Simulation summary

diffusion of the interstitial O along the coincidence interface of Al3Sc(111) with N-terminated TiN(111) (1:4 surface unit cells, twist angle 0°, in-plane strain in TiN of -3.4% and -3.4%) was studied in r2SCAN (remark: this method missed its lab check; an idealized interface), where its energy barrier to migration along [10-1] equals 1.13 eV, its energy barrier to migration along [-12-1] equals 1.13 eV, its excess migration barrier over bulk for the easiest direction equals 0.55 eV and its migration barrier in the easiest direction minus the bulk's, plus the segregation energy equals -0.54 eV.
Within r2SCAN+rVV10, one In atom on free-standing monolayer 1H-MoS2 with two S vacancies, one in each face and as close as they can be, at 6% biaxial tension (where it lands) (remark: this method missed its lab check) is found to have a distance from the sheet's mid-plane of 1.57 Å.
The nitrogen-sulfur pair (N_O–S_O) in alpha-quartz SiO2 (0 charge state, S = 1/2, symmetry close to C1) was studied in DD-PBE0 on HSE06 geometries, where its spin population summed over all N atoms equals 0.81 electrons, its spin population summed over all O atoms equals 0.06 electrons, its spin population summed over all S atoms equals 0.12 electrons and its spin population summed over all Si atoms equals 0.01 electrons.
Pd on Ga's site in wurtzite GaN (P63mc) (charge +1, spin 1, about C3v symmetry, nucleus: Ga with 4 N at 1.93 to 1.98 Å, 3.18 Å from the atom with the most spin, mean of 3 alike) was studied in DD-PBE0 on HSE06 geometries (remark: the isotropic part lacks core polarization), where its ⁶⁹Ga isotropic hyperfine coupling equals -17.2 MHz and its b(⁶⁹Ga) (axial hf term, A∥ = a + 2b) equals 0.47 MHz.
the gas-phase oxidative addition Ru(CH3)Cp(CO) + H2O → RuH(CH3)Cp(OH)(CO) was studied in ωB97X-D3(BJ), where its activation entropy at 298 K and 1 bar relative to the separated reactants on the singlet surface equals -163.6 J/(mol K) and its ZPE contribution to ΔH‡ relative to the separated reactants on the singlet surface equals 3.7 kJ mol⁻¹.
Sn(NMe2)4 adsorbed on bare bixbyite Y2O3(111) (undissociated, 0.52 molecules/nm²) was studied in RPBE-D3//r2SCAN+rVV10 (remark: not checked against measurements), where its ΔE_ads (negative means binding) equals -2.46 eV.
Rh on Ti's site in rutile TiO2 (P42/mnm) was studied in HSE06 (remark: a charge may not be stable; less sure for a partly filled d or f shell; the host's gap is unsure), where its (+/0) level relative to the valence band maximum equals 0.82 eV and its (+/0) level's depth below the conduction band minimum equals 2.60 eV.
cyclo[C(CHO)CHCHCHCH]_ad + O_ad → cyclo[C(CO)CHCHCHCH]_ad + OH_ad on the (111) surface of Pt was studied in harmonic transition-state theory on rev-vdW-DF2 (remark: this method missed its lab check on barriers), where its log10 of the forward rate coefficient in s⁻¹ per surface site at 200 °C, for unit coverages of the reactants equals 0.6, its log10 of the forward rate coefficient in s⁻¹ per surface site at 300 °C, for unit coverages of the reactants equals 2.8, its log10 of the forward rate coefficient in s⁻¹ per surface site at 400 °C, for unit coverages of the reactants equals 4.4 and its log10(k_rev/s⁻¹) at 300 °C, per site at unit coverages equals -1.8.
Within r2SCAN, Mo dopant on the Si sublattice at the C core of the 90° Shockley partial on the basal plane in SiC (P6_3mc) (4H polytype, Burgers vector 1/3⟨1-100⟩, line along ⟨11-20⟩, glide plane (0001), core structure: glide set, with the single-period reconstruction, one defect per 12.3 Å of line) (remark: not checked against measurements) is found to have a core-site defect level (0/-1) above bulk Ev of 1.91 eV, a Fermi level above the bulk VBM at which the defect in the bulk changes between charge states +2 and +1 of 0.33 eV and a Fermi level above the bulk VBM at which the defect in the bulk changes between charge states +1 and 0 of 0.88 eV.
Within HSE06 on r2SCAN geometries, a Zn atom (bonded to 4 O; 3.41 Å from the defect) at an O vacancy holding one H (charge +1; as H on metal; the missing O was bonded to 2 Ga and 1 Zn; nearest metals Ga at 1.7 Å, Zn at 2.0 Å, Ga at 2.5 Å, Zn at 2.9 Å and Ga at 3.1 Å) in amorphous Ga-Zn oxide (Ga:Zn = 2:1) (remark: such values missed their lab check; a learned potential made the glass; includes a lasting rearrangement of the glass) is found to have a ⁶⁷Zn quadrupolar coupling constant C_Q of -21.9 MHz.
C on O's site with added F near the interface of amorphous Al2O3 on amorphous InGaZnO4 (1.2 Å into the amorphous InGaZnO4 from interface 1) was studied in HISS (remark: one site in one model; includes a wider rearrangement of the stack; an unsure charge correction; its depth differs with its charge; not checked against measurements), where its F binding energy with EF at the valence band edge of a-InGaZnO4 (free-atom reference, positive = bound) equals 1.69 eV and its F binding energy with EF at midgap of a-InGaZnO4 (free-atom reference, positive = bound) equals 3.47 eV.
The etch step COF2(g) → COF (on 1 Ge) + F (on 1 Ge) (COF2 breaking its C-F bond) on bare Ge(111), with adatoms and rest atoms (2×2) (lateral cell size: 1.66 nm²) was studied in HSE06-D3(BJ)//r2SCAN+rVV10 (remark: not checked against measurements), where its initial-state adsorption energy Ead (negative for binding) equals -0.25 eV and its product energy relative to the separated reactants equals -1.46 eV.
Within r2SCAN, a Zn atom (bonded to 4 O; 3.74 Å from the defect) at an O vacancy (charge +2; the missing O was bonded to 2 Ga and 1 Zn; nearest metals Ga at 2.7 Å, Ga at 3.2 Å, Ga at 3.3 Å, Zn at 3.4 Å and Ga at 3.5 Å) in amorphous Ga-Zn-O with Ga:Zn = 1:1 (remark: such values missed their lab check; a learned potential made the glass; includes a lasting rearrangement of the glass) is found to have a ⁶⁷Zn quadrupolar coupling constant C_Q of 26.4 MHz and an electric-field-gradient (EFG) asymmetry η of 0.47.
a wurtzite Al0.67Sc0.33N(0001) capacitor with short-circuited Mo(110) electrodes (8 cation planes thick, ordered alloy with zigzag chains of the rarer cation, bcc Mo strained to fit the film, abrupt single-domain model, polarized from bottom to top, with one N moved from the film's outermost layer into the electrode at the top interface, one per 83 Å², neutral cell) was studied in r2SCAN+rVV10 (remark: not checked against measurements), where its shortest vacancy–Sc distance after geometry optimization equals 2.33 Å, its shortest vacancy–Al distance after geometry optimization equals 2.01 Å and its post-relaxation distance between the moved N and the closest Mo equals 2.02 Å.
Within RPBE, a single Ni adatom at a close-packed step of Ta(110) (remark: the same calculation in r2SCAN+rVV10 missed its lab check on metal adatoms) is found to have an E_ads(step foot) relative to the gas-phase atom (negative = exothermic) of -4.872 eV.
Within ωB97M-V//ωB97X-D3(BJ), the gas-phase dissociation Y(OH)(OiPr)2⁺ → Y(OH)(OiPr) + OiPr⁺ (rearranged) (remark: not checked against measurements) is found to have a dissociation energy at 0 K of 1.90 eV.